Calculations on the (100) surface of Y2ScGe2 [P4/mbm] (3.6 Å film) with HSE06 yield a workfunction of 3.0 eV.
With r2SCAN+rVV10, we obtain for the (100) CaZn$_2$AlSi surface [I$\bar{4}$m2, no. 119] (8.0 Å film) a workfunction of 4.1 eV.
With HISS+SOC, we obtain for the (010) Ta$_3$Al surface [Cmcm, no. 63] (9.5 Å film) a workfunction of 4.6 eV.
Calculations on the (110) NbFe$_2$In surface [Fm$\bar{3}$m, no. 225] (8.6 Å film) with MS-PBEl yield a workfunction of 4.3 eV.
With HISS, we obtain for the (100) Ir$_3$Rh surface [I4/mmm, no. 139] (7.6 Å film) a workfunction of 5.8 eV.
Calculations on the (001) Mg$_2$La$_3$In$_4$ surface [C2/m, no. 12] (17.2 Å film) with LDA yield a workfunction of 3.5 eV.
With r²SCAN, we obtain for the (110) Zr$_4$TiN$_5$ surface [I4/m, no. 87] (15.1 Å film) a workfunction of 2.2 eV.
Calculations on the (0001) Mg$_3$Hf$_3$Zr surface [P6$_3$/m, no. 176] (12.3 Å film) with GGA-PBEsol yield a workfunction of 4.1 eV.
With HSE06, we obtain for a (10-10) film of YCuPb (about 8 Å thick, with Au for the outermost Cu) a workfunction of 4.7 eV.
With r²SCAN, we obtain for the (10$\bar{1}$0) HfRhGe surface [P$\bar{6}$2m, no. 189] (22.7 Å film) a workfunction of 4.0 eV.
Calculations on the (101) Ta$_3$WRu$_2$ surface [P4/mmm, no. 123] (6.0 Å film) with GAM yield a workfunction of 4.1 eV.
Calculations on the (010) TaNb$_2$W$_2$Si$_{10}$ surface [Fmmm, no. 69] (8.0 Å film) with r²SCAN yield a workfunction of 4.3 eV.
Calculations on the (10-10) surface of Mg3Sc3CuGe2 [P-62m] (6.0 Å film) with GGA-PBEsol yield a workfunction of 3.4 eV.
Calculations on the (11$\bar{2}$0) Ta$_2$RuNiSi$_2$ surface [R3m, no. 160] (6.1 Å film) with r²SCAN yield a workfunction of 4.4 eV.
Calculations on a (100) film of RhPd$_4$Ni$_4$ (about 8 Å thick (on the ordered crystal's own axes), with Co for the outermost Ni) with HSE06 yield a workfunction of 4.5 eV.
Calculations on a (11-20) film of Ag$_3$Al (about 9 Å thick, with Zn for the outermost Ag) with GGA-PBEsol yield a workfunction of 4.2 eV.
With GGA-PBEsol, we obtain for the (001) surface of WRh3 [Pmmn] (4.7 Å film) a workfunction of 5.1 eV.
With HSE06, we obtain for the (100) SrIn$_5$ surface [Cmmm, no. 65] (7.0 Å film) a workfunction of 3.5 eV.
Calculations on the (11$\bar{2}$0) MgTi$_4$InN$_2$ surface [P$\bar{6}$m2, no. 187] (7.6 Å film) with r²SCAN yield a workfunction of 3.5 eV.
With AM05, we obtain for the (10$\bar{1}$1) Mg$_3$ZnAl$_3$ surface [P6$_3$/m, no. 176] (7.7 Å film) a workfunction of 3.6 eV.
Calculations on the (110) Ti$_2$Al$_3$ surface [P4/m, no. 83] (17.7 Å film) with HSEsol yield a workfunction of 3.7 eV.
Calculations on the (010) HfCoSi surface [Pnma, no. 62] (3.8 Å film) with LDA yield a workfunction of 4.4 eV.
Calculations on a (001) film of TaPd$_2$ (about 12 Å thick) with HSE06 yield a workfunction of 5.3 eV.
With vdW-DF-C09, we obtain for the (100) Ag$_4$Cu surface [I4/m, no. 87] (9.5 Å film) a workfunction of 4.1 eV.